When orthorhombic RbSnGe2As3 (#62) is calculated with r²SCAN, the compression modulus is 17 GPa.

When trigonal Mg5Te4Se (#156) is calculated with r2SCAN+rVV10, the compression modulus is 40 GPa.

We ran r2SCAN+rVV10 on monoclinic TiO(NO3)2 (#11) and found that its compression modulus is 24 GPa.

We ran r2SCAN+U on CuVO2 (C2/m) and found that its compression modulus is 157 GPa.